SnHf2Se4Te2 (C2/m, No. 12); optPBE-vdW (remark: doubtful: the cell and its end members may not have kept one structure); Hf3Se4Te2–Sn3Se4Te2 mixing energy (C2/m endmembers as reference): 50.85 meV per atom